Relaxed structures from a DFT study of interstitial C near the interface of SiO2 on 4H-SiC(1-100)

They can include metastable forms and reference structures, such as a clean host or a free molecule. Learned potentials proposed many of the starting structures, and made any amorphous part.

A periodic cell (C80H4O69Si112), relaxed in r2SCAN:
265
Lattice="12.3112 0 0 0 10.0772 0 -0.1149 0.7693 25.09" pbc="T T T"
Si 11.159 5.656 0.016
Si 4.625 5.293 0.148
C 4.68 7.205 0.157
H 3.101 10.076 0.178
Si 1.613 5.374 0.305
C 7.874 7.057 0.297
C 1.564 7.253 0.279
Si 7.862 5.12 0.521
C 10.841 7.26 0.503
C 0.022 4.652 1.035
Si 0.01 2.744 1.082
Si 6.12 2.71 1.135
Si 3.069 2.831 1.137
C 6.145 4.585 1.098
Si 3.132 7.815 1.142
Si 6.237 7.767 1.074
Si 9.165 2.725 1.178
C 3.125 4.721 1.192
Si 9.318 7.832 1.207
Si 0.035 7.874 1.237
C 3.099 9.686 1.206
C 6.22 9.668 1.169
C 9.239 9.718 1.217
C 12.302 9.748 1.219
Si 4.645 0.238 2.032
Si 1.555 0.279 2.049
C 4.587 2.135 2.016
C 1.542 2.18 2.017
C 10.762 2.218 2.034
Si 7.708 0.227 2.098
Si 10.766 0.276 2.091
C 7.657 2.141 2.075
Si -0.01 5.312 2.888
Si 6.125 5.26 2.905
C 3.107 7.197 2.934
C 6.184 7.157 2.882
Si 3.09 5.311 2.951
Si 9.181 5.342 2.959
C 0.051 7.196 2.991
C 9.236 7.208 2.992
Si 1.536 2.781 3.805
Si 4.602 2.76 3.806
Si 7.683 2.763 3.84
Si 10.769 2.786 3.818
C 4.609 4.648 3.829
C 7.668 4.649 3.819
C 1.523 4.668 3.805
C 10.751 4.672 3.767
Si 4.646 7.804 3.804
Si 7.69 7.801 3.837
Si 10.798 7.811 3.849
C 1.548 9.709 3.83
C 4.636 9.693 3.818
Si 1.574 7.817 3.853
C 7.7 9.69 3.861
C 10.777 9.708 3.852
Si 3.087 0.245 4.709
Si 6.158 0.244 4.722
Si 9.24 0.246 4.738
Si 0.009 0.255 4.723
C 3.068 2.142 4.697
C 6.145 2.137 4.699
C 9.236 2.146 4.712
C -0.006 2.155 4.698
Si 1.528 5.289 5.602
Si 4.613 5.279 5.6
Si 7.684 5.286 5.607
Si 10.762 5.298 5.587
C 1.554 7.181 5.629
C 4.63 7.175 5.591
C 7.693 7.175 5.61
C 10.78 7.184 5.619
Si -0.011 2.764 6.481
Si 3.067 2.759 6.473
Si 6.152 2.756 6.47
Si 9.238 2.761 6.495
C 3.07 4.648 6.493
C 6.146 4.643 6.478
C -0.021 4.654 6.484
C 9.235 4.652 6.48
Si 0.005 7.8 6.512
Si 3.093 7.795 6.504
Si 6.161 7.797 6.492
Si 9.236 7.8 6.5
C 0 9.689 6.498
C 3.08 9.685 6.488
C 6.162 9.685 6.491
C 9.242 9.689 6.506
C 4.614 2.128 7.332
Si 1.536 0.235 7.379
Si 4.62 0.233 7.364
Si 7.7 0.237 7.382
Si 10.779 0.24 7.399
C 1.521 2.131 7.356
C 7.693 2.132 7.361
C 10.776 2.14 7.397
Si 6.147 5.27 8.25
Si -0.028 5.274 8.283
Si 3.075 5.268 8.286
Si 9.233 5.276 8.271
C -0.011 7.166 8.294
C 3.088 7.162 8.287
C 6.169 7.162 8.257
C 9.236 7.168 8.273
Si 1.51 2.739 9.132
Si 4.617 2.747 9.09
Si 7.688 2.751 9.137
C 1.511 4.629 9.148
C 7.681 4.638 9.111
C 4.626 9.659 9.127
Si 10.774 2.755 9.193
C 4.63 4.635 9.173
C 10.749 4.646 9.215
Si 1.537 7.784 9.169
Si 4.648 7.774 9.157
Si 7.7 7.79 9.162
Si 10.755 7.79 9.189
C 1.527 9.671 9.156
C 7.705 9.677 9.153
C 10.776 9.679 9.175
C 3.077 2.088 9.92
C 6.132 2.11 9.974
C 9.22 2.121 10.035
Si 3.089 10.267 10.006
Si 6.154 10.302 10.01
C 0.007 2.129 10.106
Si -0.004 10.302 10.082
Si 9.239 10.314 10.057
Si 1.506 5.265 10.921
Si 7.667 5.269 10.866
C 4.688 7.146 10.938
C 1.537 7.156 10.949
C 7.703 7.167 10.941
Si 4.668 5.253 10.992
Si 10.736 5.288 11.03
C 10.731 7.18 10.991
Si 3.058 2.731 11.625
Si 6.085 2.706 11.736
Si 9.228 2.716 11.817
C 3.055 4.619 11.754
C 9.135 4.594 11.805
Si 3.134 7.73 11.782
Si -0.02 7.776 11.831
Si 6.196 7.829 11.841
C 3.102 9.601 11.777
C 6.159 9.704 11.778
C 9.24 9.724 11.844
Si 0.004 2.775 11.923
C 6.223 4.58 11.877
C -0.02 4.665 11.914
Si 9.199 7.847 11.875
C -0.006 9.645 11.871
C 1.627 2.07 12.645
C 4.53 2.119 12.618
C 7.621 2.138 12.655
C 10.758 2.108 12.723
Si 1.585 10.241 12.652
Si 4.607 10.304 12.662
Si 7.67 10.347 12.698
Si 10.785 10.311 12.793
O 8.699 4.97 13.18
O 3.312 6.958 13.237
O 12.203 7.081 13.324
Si 3.011 5.368 13.462
O 6.413 7.495 13.462
O 9.009 7.575 13.502
Si 7.153 4.475 13.559
Si 0.094 5.48 13.611
H 10.704 2.498 13.749
O 7.318 2.858 13.906
O 2.12 2.532 13.955
O 1.736 9.653 14.142
H 4.629 9.834 14.063
Si 3.761 2.793 14.158
O 1.583 5.288 14.196
O 7.635 9.713 14.207
O 4.002 4.422 14.35
Si 7.689 8.08 14.341
O 10.851 9.817 14.354
O 11.434 4.887 14.755
O 6.61 5.114 14.91
O 4.152 2.1 15.538
Si 1.786 8.979 15.598
O 2.838 7.747 15.74
O 7.689 7.743 15.921
O 0.281 8.46 15.902
Si 11.227 9.337 15.863
Si 11.303 4.546 16.336
Si 6.06 5.146 16.436
O 5.067 6.428 16.546
O 10.028 8.528 16.541
O 10.955 2.981 16.578
O 2.275 10.169 16.585
O 11.531 0.515 16.809
O 10.043 5.38 16.869
Si 3.948 7.518 16.912
Si 4.114 2.831 16.986
O 5.396 3.789 17.014
O 2.865 3.836 17.198
O 0.372 4.848 17.159
Si 8.601 8.209 17.222
O 7.366 5.205 17.335
O 4.53 9.023 17.262
Si 11.648 1.895 17.57
Si 3.423 10.16 17.731
O 0.867 2.352 17.822
Si 1.431 3.868 17.926
Si 8.827 5.407 17.932
O 4.061 1.554 17.995
O 7.944 9.498 17.97
O 3.131 7.058 18.239
O 8.772 7.004 18.317
O 10.988 1.808 19.037
O 9.049 4.155 18.96
O 2.703 9.582 19.068
O 1.616 4.28 19.474
Si 2.985 8.044 19.526
Si 7.937 10.029 19.523
O 7.853 1.615 19.589
Si 8.483 3.079 20.082
O 9.323 9.49 20.126
O 4.384 8.093 20.273
O 6.738 9.257 20.335
O 1.83 7.464 20.443
O 11.55 8.007 20.467
Si 11.127 1.946 20.656
O 6.35 6.517 20.69
O 7.41 4.018 20.881
Si 5.825 8.043 20.935
Si 1.043 4.202 20.986
O 9.722 2.674 21.067
O 0.051 2.914 21.108
Si 10.512 9.088 21.138
Si 0.441 7.209 21.203
O 0.248 5.595 21.277
O 11.292 10.54 21.305
Si 7.33 5.522 21.516
O 8.734 6.342 21.598
O 2.34 4.028 22
O 5.549 8.217 22.525
O 9.945 8.378 22.462
O 0.587 7.881 22.674
O 6.875 5.368 23.096
Si 9.165 7.01 23.071
O 2.987 8.927 23.105
Si 2.769 4.5 23.488
O 10.527 6.08 23.648
Si 4.541 8.883 23.587
H 8.701 4.547 23.664
Si 1.456 8.806 23.659
O 0.841 10.332 23.702
O 5.048 10.449 23.705
O 4.135 5.394 23.753
C 8.095 5.427 23.848
O 10.552 0.833 23.92
O 7.701 0.858 23.871
O 1.553 5.506 23.898
O 8.109 8.035 24.019
Si 6.22 1.099 24.551
Si 12.042 1.065 24.564
Si 9.124 1.161 24.609
O 2.872 3.279 24.593
O -0.069 2.702 24.722
O 6.005 2.714 24.755
O 9.14 2.797 24.807

A periodic cell (C161H8O138Si224, charge +2), relaxed in HSE06:
531
Lattice="12.3112 10.0772 0 -12.3112 10.0772 0 -0.1149 0.7693 25.09" pbc="T T T"
Si -4.692 5.169 0.183
Si 4.557 5.279 0.177
C 7.866 7.019 0.174
C -4.543 7.077 0.206
C -7.692 7.212 0.161
C 4.622 7.193 0.173
H 3.042 10.025 0.172
H -9.26 10.051 0.185
Si -4.607 15.235 0.163
Si 4.499 15.393 0.177
C 1.507 17.296 0.25
Si 1.499 5.286 0.326
C 1.508 7.176 0.251
Si -1.555 5.142 0.351
C -1.564 7.037 0.369
Si 1.445 15.468 0.399
C -0.315 14.635 0.718
C -1.56 16.815 0.849
C -1.639 15.452 0.911
Si 6.205 7.769 1.019
C -6.173 14.665 1.044
C 6.044 14.654 1.034
Si 3.043 2.786 1.126
C -3.162 4.528 1.119
Si -9.221 7.799 1.149
Si -6.124 7.787 1.068
Si 3.067 7.764 1.144
Si -0.084 12.706 1.131
Si -6.189 12.785 1.141
Si 6.096 12.761 1.129
Si 3.002 12.869 1.137
C -2.982 14.706 1.137
Si -0.015 2.647 1.173
Si -3.125 2.676 1.22
C -0.002 4.533 1.18
C 3.062 4.677 1.193
Si -0.019 7.745 1.19
Si -3.087 7.759 1.205
C -0.071 9.629 1.2
C 3.041 9.643 1.201
C 6.176 9.65 1.166
C 9.207 9.599 1.214
C -9.252 9.652 1.208
C -6.122 9.675 1.167
C -3.101 9.665 1.184
Si -3.064 12.823 1.233
C 2.971 14.769 1.184
Si -0.019 17.808 1.232
C -0.084 19.679 1.217
Si 9.216 7.702 1.275
C 1.535 2.084 2.033
Si -7.695 10.3 2.033
Si 1.492 10.28 2.04
Si 4.595 10.277 2.025
C -7.737 12.194 2.006
C 1.487 12.217 2.016
C 4.535 12.187 1.987
C -1.568 2.07 2.078
Si -10.803 10.272 2.059
Si -4.619 10.293 2.092
Si -1.579 10.252 2.108
Si 7.669 10.252 2.106
Si 10.722 10.255 2.121
C -4.635 12.21 2.056
C -1.559 12.156 2.096
C 7.631 12.154 2.064
C 6.174 7.126 2.838
Si -6.203 5.226 2.869
Si -3.127 5.209 2.909
Si 6.133 5.23 2.873
C -6.154 7.125 2.855
C -3.096 7.109 2.949
C -0.018 7.101 2.947
C 3.062 7.145 2.925
C 3.067 17.235 2.927
Si -0.021 5.2 2.953
Si 3.059 5.256 2.954
Si -3.132 15.326 2.964
Si 3.046 15.358 2.962
C -3.125 17.204 3.044
C 0.019 17.22 3.021
Si -0.049 15.402 3.176
Si -1.568 2.706 3.839
Si 1.522 2.713 3.82
C -4.671 4.597 3.788
C -1.581 4.592 3.811
C 1.522 4.601 3.84
C 4.606 4.613 3.802
Si -4.635 7.745 3.813
Si -1.556 7.73 3.841
Si -7.686 7.769 3.795
Si 1.519 7.752 3.826
Si 4.615 7.759 3.778
C -4.63 9.639 3.843
C -10.796 9.654 3.839
C -7.702 9.653 3.807
C 1.502 9.65 3.816
C 4.598 9.651 3.803
Si -7.725 12.801 3.8
Si -4.645 12.797 3.833
Si 1.5 12.782 3.821
Si 4.568 12.793 3.792
Si 7.651 12.785 3.825
C -4.657 14.681 3.814
C -1.58 14.672 3.833
C 1.501 14.684 3.828
C 4.576 14.687 3.792
Si 7.645 7.752 3.858
C -1.567 9.624 3.858
C 7.665 9.636 3.865
C 10.743 9.636 3.878
Si -1.559 12.773 3.857
Si -1.579 17.842 3.891
Si 1.561 17.862 3.878
Si -0.022 0.201 4.741
C -0.023 2.091 4.71
Si -9.244 10.281 4.711
Si -6.173 10.276 4.712
Si -3.099 10.264 4.74
Si -0.026 10.261 4.73
Si 3.05 10.266 4.698
Si 6.12 10.276 4.717
C -9.253 12.171 4.697
C -6.184 12.168 4.686
C -3.101 12.166 4.72
C -0.026 12.165 4.719
C 3.038 12.169 4.685
C 6.106 12.168 4.681
C 9.198 12.165 4.715
Si 9.2 10.272 4.751
Si -4.65 5.233 5.579
Si -1.572 5.229 5.594
Si 1.511 5.233 5.616
Si 4.596 5.237 5.584
C -7.707 7.132 5.572
C -4.639 7.126 5.583
C -1.561 7.119 5.607
C 1.516 7.129 5.605
C 4.606 7.133 5.567
C 7.659 7.126 5.62
Si -4.655 15.315 5.602
Si -1.575 15.319 5.647
Si 4.592 15.315 5.581
C -1.559 17.202 5.64
C 1.527 17.209 5.636
Si 1.509 15.324 5.654
Si -3.103 2.713 6.491
Si -0.032 2.716 6.485
C -3.108 4.601 6.472
C -0.04 4.603 6.492
C 3.058 4.606 6.49
Si -3.099 7.747 6.49
Si -0.028 7.745 6.504
Si 3.062 7.748 6.481
Si -9.235 7.755 6.503
Si -6.169 7.753 6.474
Si 6.127 7.754 6.492
Si 9.2 7.755 6.515
C -9.256 9.641 6.481
C -6.173 9.64 6.477
C -3.094 9.638 6.502
C -0.028 9.635 6.497
C 3.048 9.639 6.473
C 6.129 9.641 6.483
C 9.214 9.64 6.512
Si -9.262 12.793 6.473
Si -6.181 12.788 6.461
Si -3.1 12.785 6.5
Si -0.033 12.786 6.498
Si 3.042 12.784 6.469
Si 6.123 12.788 6.455
C -6.189 14.675 6.468
C -3.108 14.677 6.488
C -0.039 14.68 6.508
C 3.055 14.677 6.485
C 6.12 14.676 6.453
Si -0.024 17.835 6.529
C -0.024 19.717 6.506
C -7.717 12.162 7.322
C 4.586 12.161 7.316
C 7.661 12.164 7.344
C -1.56 2.095 7.389
C 1.501 2.088 7.352
Si -10.797 10.273 7.382
Si -7.713 10.269 7.358
Si -4.635 10.269 7.373
Si -1.558 10.269 7.399
Si 1.509 10.264 7.377
Si 4.588 10.266 7.356
Si 7.669 10.271 7.377
Si 10.753 10.276 7.404
C -4.644 12.163 7.351
C -1.559 12.171 7.396
C 1.499 12.161 7.354
C -6.164 7.122 8.237
Si -6.19 15.308 8.24
Si 6.124 15.307 8.228
Si -3.101 5.233 8.257
Si -0.049 5.23 8.28
Si 3.056 5.229 8.282
C -3.098 7.125 8.26
C -0.036 7.123 8.283
C 3.064 7.123 8.266
C 6.141 7.122 8.253
Si -3.104 15.312 8.277
Si -0.048 15.31 8.3
Si 3.056 15.306 8.286
C -3.101 17.203 8.279
C -0.035 17.201 8.299
C 3.068 17.199 8.275
Si 1.489 2.703 9.125
C -4.655 4.599 9.084
C 1.49 4.593 9.143
Si -7.682 7.737 9.145
Si 4.62 7.736 9.15
Si -4.632 7.752 9.146
C -7.71 9.62 9.117
C -4.627 9.638 9.139
C 4.596 9.62 9.117
C 7.681 9.638 9.143
Si -7.715 12.787 9.079
Si -4.647 12.789 9.124
Si 1.489 12.776 9.127
Si 4.593 12.785 9.074
Si 7.663 12.789 9.116
C -4.656 14.676 9.096
C 1.493 14.668 9.146
Si -1.558 2.718 9.182
C -1.584 4.609 9.202
C 4.608 4.598 9.165
Si 1.514 7.745 9.153
Si -1.579 7.751 9.18
Si 7.671 7.753 9.162
C -10.806 9.635 9.154
C -1.553 9.641 9.171
C 1.502 9.633 9.15
C 10.759 9.642 9.176
Si -1.558 12.793 9.191
C -1.584 14.686 9.213
C 4.61 14.674 9.156
Si -1.581 17.832 9.196
Si 1.519 17.827 9.161
C -9.256 12.127 9.903
C 3.054 12.126 9.901
C 6.109 12.15 9.944
Si -9.246 10.231 10.008
Si 3.061 10.229 10.004
Si -6.178 10.268 9.991
Si -3.093 10.277 10.044
Si 6.128 10.267 9.991
Si 9.217 10.278 10.046
C -6.2 12.15 9.952
C -3.114 12.161 10.017
C 9.196 12.16 10.009
C -0.014 2.101 10.099
Si -0.023 10.271 10.082
C -0.013 12.176 10.102
Si -0.02 20.352 10.086
Si -4.662 5.236 10.833
Si -4.664 15.314 10.846
Si 1.48 5.236 10.915
C -7.642 7.115 10.922
C -4.629 7.135 10.922
C 1.517 7.127 10.928
C 4.666 7.116 10.932
C 7.68 7.136 10.941
Si 1.484 15.314 10.916
C 1.52 17.205 10.929
Si 4.647 5.223 10.98
Si -1.595 5.258 11.012
C -1.601 7.151 10.981
Si -1.596 15.337 11.023
Si 4.65 15.299 10.974
C -1.602 17.23 10.996
Si -9.275 12.779 11.602
Si 3.036 12.777 11.6
C 3.033 4.589 11.735
Si -6.243 12.753 11.708
Si 6.068 12.754 11.698
C 3.035 14.664 11.731
C -3.192 4.565 11.77
Si 3.109 7.697 11.771
Si -6.132 7.805 11.82
Si -0.034 7.758 11.806
Si 6.176 7.809 11.839
C -9.233 9.569 11.785
C 3.076 9.57 11.78
C -6.17 9.679 11.752
C -3.089 9.697 11.829
C 6.138 9.681 11.754
C 9.222 9.699 11.832
Si -3.102 12.763 11.792
Si 9.211 12.764 11.782
C -6.105 14.626 11.848
C -3.193 14.643 11.783
C 6.208 14.627 11.839
Si -0.028 17.842 11.807
Si 3.114 17.774 11.768
Si -0.013 2.752 11.917
C -0.049 4.647 11.919
Si -3.136 7.821 11.86
C -0.021 9.624 11.875
Si -0.012 12.829 11.92
C -0.045 14.726 11.919
Si -3.139 17.901 11.879
C -0.015 19.705 11.88
C 1.615 2.054 12.642
Si -7.716 10.281 12.642
Si 4.591 10.282 12.64
C 1.616 12.127 12.642
C -7.797 12.17 12.58
C -4.708 12.198 12.631
C 4.516 12.171 12.574
C 7.604 12.2 12.617
C -1.576 2.087 12.705
Si -10.736 10.226 12.683
Si 1.569 10.22 12.674
Si -4.661 10.33 12.667
Si 7.649 10.336 12.662
C -1.574 12.163 12.707
Si -1.549 10.29 12.786
Si 10.763 10.292 12.79
O -3.616 4.94 13.122
O -3.622 15.026 13.132
O 3.277 6.924 13.222
O 3.283 16.996 13.214
O -0.093 7.091 13.302
O -0.072 17.178 13.303
Si 2.982 5.335 13.441
O -5.923 7.494 13.442
Si 2.985 15.409 13.437
O 6.391 7.519 13.468
O -3.337 7.559 13.485
Si -5.161 14.525 13.513
Si 7.156 14.52 13.502
O -3.34 17.654 13.509
Si 0.072 5.498 13.613
Si 0.08 15.584 13.605
H -1.645 2.482 13.727
H -1.64 12.551 13.732
O 2.119 2.53 13.921
O 2.124 12.598 13.922
O -4.998 12.914 13.866
O 7.314 12.909 13.855
H -7.674 9.827 14.046
H 4.626 9.831 14.045
Si -8.553 12.855 14.115
Si 3.764 12.854 14.108
O 1.557 5.25 14.18
O -10.567 9.73 14.214
O -4.7 9.711 14.176
O 1.727 9.695 14.194
O 7.612 9.742 14.18
O 1.559 15.321 14.179
O 3.994 4.402 14.314
Si -4.651 8.084 14.315
Si 7.663 8.118 14.343
O 3.997 14.478 14.31
O -1.494 9.825 14.358
O 10.825 9.819 14.359
O -5.674 5.106 14.841
O -0.92 5.058 14.81
O -5.687 15.199 14.846
O -0.937 15.167 14.786
O -8.123 12.154 15.477
O 4.199 12.16 15.473
Si 1.76 8.998 15.645
Si 1.782 19.074 15.649
O 2.821 17.822 15.712
O 2.791 7.744 15.756
O -4.649 7.783 15.901
O 7.678 7.863 15.943
O 0.238 8.519 15.944
Si -1.13 9.393 15.881
O 0.261 18.583 15.933
Si -1.096 19.475 15.88
Si -0.992 14.735 16.34
Si -0.962 4.657 16.378
O -7.206 6.411 16.439
O -1.28 13.144 16.4
Si -6.222 15.238 16.366
Si 6.118 15.225 16.364
O -1.278 3.074 16.492
O 5.066 6.416 16.458
O -2.352 8.643 16.593
O -2.307 18.737 16.624
O 2.282 10.122 16.7
Si -8.299 7.522 16.798
Si 3.984 7.533 16.843
O -10.015 10.078 16.755
O -0.811 10.669 16.802
O 11.566 10.681 16.773
Si -8.11 12.901 16.913
Si 4.191 12.913 16.904
O -6.83 13.857 16.946
O 5.467 13.869 16.955
O 2.956 3.832 17.104
O 0.464 4.915 17.136
O -2.17 5.416 17.111
O -7.667 9.016 17.082
O 4.613 9.034 17.109
O 2.934 13.914 17.084
O 0.43 14.99 17.112
O -2.205 15.464 17.09
O -4.87 5.217 17.238
Si -3.802 8.302 17.217
O -4.907 15.362 17.243
Si 8.556 8.339 17.261
Si -0.638 12.095 17.447
Si -0.597 2.001 17.49
Si -8.703 10.132 17.713
Si 3.564 10.163 17.697
O 0.902 12.492 17.739
O 0.934 2.422 17.775
Si 1.509 13.99 17.805
Si 1.541 3.922 17.852
O -4.548 9.579 17.937
O -8.118 11.629 17.923
O 4.167 11.652 17.921
Si -3.51 5.485 18.01
Si -3.534 15.581 18.002
O 7.9 9.62 18.059
O 3.27 7.114 18.24
O 3.271 17.162 18.178
O -3.643 7.097 18.326
O -3.607 17.187 18.34
O -1.342 12.224 18.891
O -1.279 2.016 18.951
O -3.496 14.417 19.149
O -3.44 4.315 19.157
O -9.089 9.559 19.187
O 3.097 9.625 19.152
O 1.774 14.436 19.346
O 1.826 4.363 19.379
Si -8.916 7.979 19.517
Si -4.321 10.158 19.46
Si 3.253 8.061 19.552
O -2.75 9.767 19.614
Si 8.034 10.137 19.617
O -4.474 11.811 19.719
O 7.912 11.802 19.869
O 9.546 9.662 19.957
O -7.444 7.714 20.1
O 4.678 7.886 20.265
Si -3.85 13.269 20.268
Si 8.579 13.289 20.341
O -0.463 18.274 20.294
O 1.99 7.639 20.427
O -0.68 8.143 20.396
Si -1.003 2.129 20.542
O 6.985 9.23 20.52
O -5.304 9.285 20.461
Si -1.113 12.237 20.486
O 2.194 17.602 20.481
Si -1.683 9.376 20.751
Si 1.151 14.41 20.815
Si 1.215 4.34 20.87
Si -1.509 19.395 20.886
O 0.226 3.068 20.985
Si -6.187 8.034 21.049
O -0.826 10.735 21.024
O 0.108 13.194 20.967
Si 0.71 17.444 21.049
O -2.369 2.78 21.105
O 0.375 5.72 21.079
Si 0.562 7.329 21.082
Si 6.026 8.031 21.111
O 11.584 10.715 21.126
O -2.49 12.855 21.067
O 0.411 15.833 21.134
O 6.645 6.53 21.227
O -5.363 6.65 21.251
O -4.725 14.122 21.377
O 7.819 14.235 21.465
O -3.263 16.376 21.928
O 2.44 4.149 21.952
O -2.673 9 21.966
O 2.339 14.202 21.951
Si -4.694 15.607 22.051
Si -4.494 5.63 22.171
O -2.12 18.786 22.25
O -3.073 6.431 22.387
O -6.843 8.315 22.501
O 0.62 7.869 22.594
O 5.573 8.338 22.63
O 0.727 18.002 22.564
Si -2.696 17.482 22.958
Si -2.953 7.905 23.082
O 2.953 8.933 23.117
H -0.891 14.204 23.105
O -9.339 9.038 23.153
Si 2.758 4.509 23.494
Si 2.691 14.573 23.46
O -1.354 16.666 23.478
Si 1.423 8.759 23.647
Si -7.794 8.949 23.609
Si 4.482 8.924 23.639
Si 1.452 18.925 23.649
O -5.017 5.466 23.715
O -11.543 10.318 23.712
O 0.786 10.275 23.688
O -7.28 10.496 23.73
O -4.9 15.515 23.686
O 3.92 15.593 23.748
O 4.114 5.413 23.764
O 4.943 10.5 23.762
O 1.479 5.421 23.92
O -4.327 8.251 23.925
O -1.802 10.949 23.894
O 7.644 10.889 23.891
O 10.494 10.857 23.939
O -4.629 11.021 23.878
Si -0.511 15.377 23.865
O 1.264 15.502 23.895
H -1.604 5.498 24.031
O 8.45 8.039 23.964
O -1.678 8.134 24.061
Si -0.34 1.025 24.598
O 2.869 3.264 24.573
Si -0.316 11.062 24.566
Si -6.105 11.217 24.564
Si 6.171 11.179 24.564
Si 9.066 11.21 24.631
Si -3.21 11.31 24.617
O 2.778 13.389 24.563
O 5.965 12.791 24.741
O -0.113 2.634 24.791
O -0.065 12.684 24.769
O -6.331 12.82 24.754
O 9.077 12.833 24.83
O -3.154 12.939 24.826
